CHCHCHCHCCH2C on Ir(100) by optB88-vdW//rev-vdW-DF2 (remark: the same calculation in rev-vdW-DF2 missed its lab check) => reaction energy of formation from gaseous CH4 and gaseous H2 5.36 eV
CHCHCCH(O)CH2CH2CCH on Rh(100) by optB88-vdW//rev-vdW-DF2 (remark: the same calculation in rev-vdW-DF2 missed its lab check) => formation energy relative to CH4(g), H2O(g) and H2(g) 6.23 eV
interstitial Si near the interface of HfO2/SiO2 on Si(001), 0.4 Å into the amorphous SiO2 from interface 2, the first interface of SiO2 with HfO2, bonded to 3 O + 1 Si at charge +2, bonded to 3 O + 1 Si at charge 0, Fermi level at the VBM of Si, against Si by HISS (remark: one site in one model; not converged with the cell's size; not checked against measurements) => formation energy, charge state 0 2.79 eV
COOH on CO-precovered Mo(321) (9.0 CO/nm²), supercell area of 1.11 nm² by r²SCAN+rVV10//rev-vdW-DF2 (remark: the same calculation in rev-vdW-DF2 missed its lab check on clean surfaces; the layer rearranges into a higher form than its reference, and a lower one may exist; the layer has a lower arrangement that the search missed; the search may have missed a lower arrangement of the layer) => formation energy relative to H2O(g), CH4(g) and H2(g) 1.01 eV, ΔE_ads relative to the clean surface (positive = weaker adsorption) 0.60 eV
interstitial Zn near the interface of amorphous Al2O3 on amorphous InGaZn4O7, 4.0 Å into the amorphous Al2O3 from interface 1, bonded to 5 O at charge +2, Fermi level at the VBM of amorphous InGaZn4O7, against hcp Zn by r2SCAN meta-GGA (remark: one site in one model; not converged with the cell's size; not checked against measurements) => formation energy, charge state +2 -3.21 eV
a-ZrO2/a-SiO2 interface with a nearby oxygen vacancy, d = 1.4 Å from interface 2 into a-SiO2, first shell 2 Si / 1 Zr, EF = EV (a-ZrO2), μ ref. O2 molecule by HISS (remark: one site in one model; not checked against measurements) => formation energy, charge state +2 -2.53 eV, formation energy, charge state +1 2.29 eV, formation energy, charge state 0 6.04 eV
NH2/CoAl(110) adsorption system (Al/Co-terminated, 6.6 Al(CH3)/nm² preadsorbed), supercell area of 0.91 nm² by r²SCAN+rVV10//rev-vdW-DF2 (remark: the same calculation in rev-vdW-DF2 missed its lab check on clean surfaces; the layer rearranges into a higher form than its reference, and a lower one may exist; the slab's lower magnetic state isn't used) => reaction energy of formation from gaseous NH3 and gaseous H2 -0.15 eV, ΔE_ads relative to the clean surface (positive = weaker adsorption) 0.58 eV